{"formula": "cubic InN", "xc": "rSCAN", "remark": "doubtful: it includes the strain energy of another functional's geometry", "relative energy vs. the wurtzite polymorph [meV/atom]": 12.82}
{"formula": "GaN", "sg": "P6₃/mmc, hexagonal", "xc": "GGA-PBE", "relative energy vs. the wurtzite polymorph [meV/atom]": 608.0}
{"formula": "zinc-blende AlN", "xc": "MACE-MPA-0 (machine-learned potential)", "relative energy vs. the wurtzite polymorph [meV/atom]": 10.72}
{"formula": "h-BN", "sg": "P63/mmc", "case": "started as P63/mmc", "xc": "r2SCAN meta-GGA", "remark": "doubtful: it includes the strain energy of another functional's geometry", "relative energy vs. the wurtzite polymorph [meV/atom]": -74.84}
{"formula": "MgO", "xc": "rigid-ion Morse (force field)", "relative energy vs. the wurtzite polymorph [meV/atom]": -135.4}
{"formula": "zinc-blende WN", "xc": "SCAN", "remark": "doubtful: it includes the strain energy of another functional's geometry", "relative energy vs. the wurtzite polymorph [meV/atom]": 335.2}
{"formula": "CdS", "sg": "P-6m2, hexagonal", "xc": "PBE+D3(BJ)", "relative energy vs. the wurtzite polymorph [meV/atom]": 268.4}
{"formula": "zinc-blende CuCl", "sg": "F-43m", "case": "started as R3m", "xc": "PBEsol+D3", "remark": "doubtful: it includes the strain energy of another functional's geometry", "relative energy vs. the wurtzite polymorph [meV/atom]": -0.27}